amorphous InGaZnO4 (cooled at 3 K/ps), Zn atom (bonded to 4 O; 2.68 Å from the defect) at an O vacancy (charge +2; the missing O was bonded to 3 In and 1 Zn; nearest metals In at 2.2 Å, In at 2.3 Å, In at 2.6 Å, Zn at 2.7 Å and Ga at 3.1 Å)
functional: DFT (r2SCAN)
remark: not checked against measurements; a learned potential made the glass; without the cell's charged background, about 0.2 eV higher per unit of positive charge; with the core hole its sign may differ
initial-state Zn 1s core-level shift (CLS) from the mean Zn binding energy in the defect-free film: 0.50 eV
Zn 1s binding energy shift in the initial-state approximation, relative to the same atom without the defect: 0.48 eV